DFT results

[r2SCAN] CoSi2 in Fm-3m, interstitial Ag (remark: not checked against measurements; may not be converged with the cell's size): formation energy relative to the most stable Ag site in the extreme Co-rich limit, where a native defect has zero formation energy = 0.82 eV, formation energy relative to the most stable Ag site in the extreme Si-rich limit, where a native defect has zero formation energy = 1.75 eV, relative formation energy of Ag (most stable site = 0) at chemical potentials midway between the two limits = 1.28 eV
[PBEsol] nickel monoaluminide in Pm3̄m, cubic, silver dopant on an aluminum site (remark: not checked against measurements): formation energy relative to the most stable Ag site in the extreme Ni-rich limit, where a native defect has zero formation energy = 0.00 eV, formation energy relative to the most stable Ag site in the extreme Al-rich limit, where a native defect has zero formation energy = 0.93 eV, relative formation energy of Ag (most stable site = 0) at chemical potentials midway between the two limits = 0.00 eV